Calculated properties

r2SCAN shifted to the HSE06 gap gives Ca5MgS6 [C2/m, #12] a direct absorption edge (α = 1 μm⁻¹) of 4.44 eV, a computed energy difference ΔE (absorption onset minus band gap) of 0.90 eV, a direct absorption edge (α = 10 μm⁻¹) of 4.56 eV, a direct absorption coefficient at 589 nm of 0.00 per μm and a η_max of an ideal 0.5 μm thick solar cell (direct transitions only) of 0.0 %.
r2SCAN+U shifted to the HSE06 gap gives nickel cobaltite [Imma, #74] a direct absorption edge (α = 1 μm⁻¹) of 3.43 eV, a computed energy difference ΔE (absorption onset minus band gap) of 0.11 eV, a direct absorption edge (α = 10 μm⁻¹) of 3.59 eV, a direct absorption coefficient at 589 nm of 0.00 per μm and a η_max of an ideal 0.5 μm thick solar cell (direct transitions only) of 1.6 %.